Simulation summary

Formula; Space group; Case; Method; Remark; Binding energy (BE) of one additional H atom [eV]; Effective volume of one added hydrogen atom [Å^3]; net cell magnetic moment change ΔM for one added H atom [Bohr magnetons]
LaCo2Ga8; Pbam; interstitial H; r²SCAN; -; -0.52; 3.6; 0.00
TmNi₂Si₂; I4/mmm; H at an interstitial site (Hᵢ); r²SCAN; 4f moments left out; -0.36; 2.0; 0.00
ZrAl₄; Cmmm; H at an interstitial site (Hᵢ); r²SCAN; -; -0.48; 14.0; 0.00
Tb₅Ni₂Bi; I4/mcm; H at an interstitial site (Hᵢ); r²SCAN; 4f moments left out; 1.12; 1.8; 0.00
ScMg3; I-43m; interstitial H; r²SCAN; -; 1.10; 1.2; 0.00
HoRhIrSi₂; P4/nmm; H at an interstitial site (Hᵢ); PBEsol; 4f moments left out; -0.36; 1.8; 0.00
HfZrGe₄; P1̄; H at an interstitial site (Hᵢ); BEEF-vdW; -; -1.17; 4.7; 0.00
PrRh3Ge7; R-3c; interstitial H; r²SCAN; 4f moments left out; -0.92; 5.8; 0.00
UPt3; Pm-3m; interstitial H; r²SCAN; -; -0.74; 5.6; 0.58
LaNi2B2C; I4/mmm; interstitial H; r²SCAN; -; -0.68; 4.3; 0.00
Ta₃BeB₅; Amm2; H at an interstitial site (Hᵢ); r²SCAN; -; -1.59; 2.3; 0.00
Ta₄NbC₅; R3̄m; H at an interstitial site (Hᵢ); r²SCAN; -; -1.78; 3.6; 0.00
ThIrGe₃; I4mm; H at an interstitial site (Hᵢ); r²SCAN; -; -0.63; 4.7; 0.00
LaYNi4; P4/nmm; interstitial H; r²SCAN; -; 0.86; 7.2; 0.00
ScFe₄Al₈; I4/mmm; H at an interstitial site (Hᵢ); r²SCAN; -; -0.14; 1.3; -0.70
ScMg₂; Cmmm; H at an interstitial site (Hᵢ); r²SCAN; -; 0.67; 1.0; 0.00
YRe₂BC; Cmcm; H at an interstitial site (Hᵢ); r²SCAN; -; -0.61; 3.9; 0.00
CaCr4Al8; I4/mmm; interstitial H; r²SCAN; -; -0.02; -0.4; 0.00
SrTi₂Al₂₀; Fd3̄m; H at an interstitial site (Hᵢ); r²SCAN; -; -0.32; 3.2; 0.00
ThIr2Si2; I4/mmm; interstitial H; r²SCAN; -; -0.67; 2.1; 0.00
LaPrMg4; P4/nmm; interstitial H; r²SCAN; 4f moments left out; 0.72; -3.3; 0.00
Tb2Ni2In; Cmmm; interstitial H; r²SCAN; 4f moments left out; 0.43; 3.5; 0.00